Computed values

Q: What does HSE give for scheelite-type LiTmF4 (remark: 4f levels left out)?
A: The computed direct gap Eg^dir is 10.46 eV.

Q: What does r²SCAN+U+rVV10 give for tetragonal cesium trichlorochromate(II) (space group No. 140)?
A: The maximum atomic magnetic moment μ_max is 3.47 μB, the spontaneous magnetization is 0.36 T and the ferromagnetic stabilization energy relative to the lowest competing magnetic order is 4 meV per magnetic atom.
In experiments on CsCrCl3 (phase not stated), the ordered moment is 3.2 μB (for Cr, neutron diffraction).

Task: estimate the r²SCAN result for hexagonal LuPdIn (space group No. 189).
Answer: theoretical density 10.58 g/cm3, formation energy with respect to competing phases -39 meV/atom, energy of cohesion 4.47 eV per atom and density of states at the Fermi level 0.70 per eV per atom

Task: estimate the r²SCAN result for orthorhombic URhPtGaSi (space group No. 67).
Answer: theoretical density 11.77 g/cm3, formation energy with respect to competing phases 143 meV/atom, energy of cohesion 5.62 eV per atom and density of states at the Fermi level 0.67 per eV per atom

Task: estimate the r²SCAN result for trigonal LuTiSbO6 (space group No. 149).
Answer: total magnetic moment per atom 0.00 Bohr magnetons per atom

Q: What does r²SCAN+D4 give for rhombohedral Bi2Ge2PoTe4 (space group No. 160)?
A: The computed monolayer Eg,dir − Eg is 0.18 eV, the isolated-layer ionization energy IE (work function if metallic) is 4.79 eV, the ΔE_vac across an isolated layer is 1.07 eV, the computed Eg(monolayer) − Eg(bulk) is 0.15 eV and the total magnetic moment per area of an isolated single layer is 0 μB per nm².

Q: What does r²SCAN+U+rVV10 give for triclinic FeIrSeCl5 (space group No. 2) (remark: the magnetic order is undecided)?
A: The total magnetic moment per atom is 0.00 Bohr magnetons per atom.

Task: estimate the HSE result for orthorhombic RbCuSe (space group No. 63).
Answer: computed electronic band gap 2.64 eV

Task: estimate the r²SCAN result for HfTaN3 (space group Cmcm).
Answer: enthalpy of formation -1.52 eV per atom

Q: What does r²SCAN+U give for MnAl2BO6 (space group P21)?
A: The shear modulus G is 115 GPa and the Young's modulus of elasticity is 289 GPa.

Q: What does r²SCAN give for orthorhombic MoRuSi (space group No. 62)?
A: The shear modulus G is 85 GPa and the Young's modulus of elasticity is 230 GPa.

Task: estimate the GGA-PBE result for α-potassium hyperoxide (space group No. 139).
Answer: total magnetic moment per atom 0.33 Bohr magnetons per atom